Simulation summary

When Ir<sub>2</sub>RhTa (P4/mmm) is calculated with SevenNet-0 (machine-learned potential), the lowest optical phonon at the zone centre (negative if imaginary) is 48.32 cm⁻¹.
When 1T-NbSe2 (P-3m1) (-1% biaxial strain in the (0001) plane) is calculated with PBE+D3(BJ), the lowest optical phonon at the zone centre (negative if imaginary) is 151.6 cm⁻¹.
When an ultrathin sheet of ReWO<sub>6</sub> is calculated with SevenNet-0 (machine-learned potential), the lowest optical phonon at the zone centre (negative if imaginary) is 54.77 cm⁻¹.
We ran PW91 on Al<sub>4</sub>SbAs<sub>3</sub> (P-43m) and found that its lowest optical phonon at the zone centre (negative if imaginary) is 83.09 cm⁻¹.